Computed values

[r2SCAN] RuAl [Pm-3m], H trapped at a vacancy of Al, H next to 1 Ru and 1 Al, one Ru atom moved from its own site to a site of Al (remark: not checked against measurements; the lone vacancy reconstructs, with one Ru atom moved from its own site to a site of Al): interstitial H–vacancy binding energy without zero-point correction (positive = attractive) = 0.57 eV, E_bind(H_i–vacancy) incl. ZPE (attraction positive) = 0.63 eV
[r²SCAN+rVV10 on rescaled r²SCAN geometries] CW [P6̄m2, #187], one H atom captured by the W monovacancy, H at a site neighboring 1 C (remark: not checked against measurements): interstitial H–vacancy binding energy without zero-point correction (positive = attractive) = 0.90 eV, trapping energy of interstitial hydrogen at the vacancy (positive if trapping is favourable, including r2SCAN zero-point energy) = 0.93 eV